Crystal  Space group  System  Functional  Sharvin conductance per unit area through the (111) plane [×10¹⁵ S/m²]
MoPt2Si3  Pmc21  r2SCAN structure, axes a < c < b  r2SCAN  0.342